α-cristobalite SiO2(101) with 4.9 single silanols per nm², surface O atom (bonded to Si, and to Ta of the adsorbate; 0.3 Å below the adsorbate-free surface's top heavy atom) beside the adsorbed product of the step O-TaCl4* + H2O → O-TaCl3(OH)* + HCl (earlier: TaCl5 binds at O-H and loses Cl as HCl), coverage 0.61 per nm²
functional: PBEsol ΔSCF on r²SCAN+rVV10 geometries
remark: its lab check passed, but had no case like this; the product may have lower forms
O 1s core-level binding energy (CLBE, from the surface's pre-adsorption vacuum level, aligned to one measured peak): 537.71 eV
O 1s binding energy shift relative to the substrate peak: -0.23 eV

amorphous InGaZnO4 of low density (5.53 g/cm³), O atom (bonded to 1 In and 3 Zn; 3.88 Å from the defect) at an O vacancy holding two H (charge +2; as one H on metal and a hydroxyl; the missing O was bonded to 1 Ga and 2 Zn; nearest metals Ga at 2.1 Å, Zn at 2.2 Å, Zn at 2.5 Å, Zn at 3.3 Å and Ga at 3.9 Å)
functional: r2SCAN
remark: not checked against measurements; a learned potential made the glass; without the cell's charged background, about 0.2 eV higher per unit of positive charge; with the core hole its sign may differ
O 1s XPS binding energy shift (initial-state approximation) referenced to the mean of all O sites in the defect-free film: 0.03 eV
initial-state O 1s core-level binding energy shift relative to the same atom in the defect-free structure: 0.03 eV